When the reaction Si-H + HBr → Si-Br + H2 of one molecule with one Si-H bond in amorphous hydrogenated silicon carbonitride (a-SiCN:H) containing 21 at.% hydrogen (Si$_{46}$N$_{32}$C$_{26}$H$_{28}$ model) (at one 1.49 Å bond picked for a low transition state, with the attacked Si bonded to 1 H and 3 C, and the leaving H to 1 Si, at the transition state) is calculated with r2SCAN+rVV10 (remark: the glass is a bond-switching model), the Bader charge on Si at the site of attack is 2.66 e, the leaving H Bader charge is -0.29 e, the Bader charge on the Br atom of the molecule is -0.64 e and the transferred-H Bader charge is 0.16 e.